| formula | method | remark | result |
|---|---|---|---|
| a-Ba$_{0.7}$La$_{0.3}$O$_{1.15}$/GaN interface | dielectric-dependent PBE0 | a learned potential made the glass | calculated electronic band gap of the insulating layer 4.19 eV |
| Pm-3m YB6(110) on I-42d CuInS2(110) | r2SCAN+rVV10 | - | smallest cross-interface atomic separation 1.85 Å; interfacial dipole energy 0.607 eV |
| TiAlN$_2$(001) [P4/mmm] [rock salt (100)]/InSe(0001) [R3m] stack | r2SCAN+rVV10 | this method failed a lab check: work of separation | work of separation 0.945 J/m2 |
| Li$_3$PO$_4$(101) [Pnma]/CuAlTe$_2$(001) [I$\bar{4}$2d] stack | r2SCAN+rVV10 | - | work of separation 0.548 J/m2; smallest cross-interface atomic separation 1.79 Å; interfacial dipole energy -1.02 eV |
| YNi$_2$(100) [Fd$\bar{3}$m]/CaZnF$_4$(001) [I4$_1$/a] stack | r2SCAN+rVV10 | this method failed a lab check: work of separation | work of separation 2.88 J/m2 |
| SrTiO$_3$(110) [Pm$\bar{3}$m]/InGaP$_2$(100) [P$\bar{4}$m2] [zincblende (110)] heterointerface | r2SCAN+rVV10 with HSE06 band edges | - | valence band step from InGaP$_2$ to SrTiO$_3$ -3.09 eV; conduction band step from InGaP$_2$ to SrTiO$_3$ -1.53 eV |
| P6/mmm TaB2(10-11) on Ia-3 Y2O3(110) | r2SCAN+rVV10 with HSE06 band edges | this method failed a lab check: a barrier's change between two metals on one substrate | Φ$_{Bn}$ 1.84 eV; Φ$_{Bp}$ 3.84 eV |
| BaTi$_2$O$_5$(10$\bar{1}$) [C2] with a Ni$_3$S$_2$(21$\bar{3}$1) [R32] overlayer, coincidence cell 2 | r2SCAN+rVV10 with HSE06 band edges | this method failed a lab check: a barrier's change between two metals on one substrate | Φ$_{Bn}$ 1.60 eV; Φ$_{Bp}$ 1.97 eV |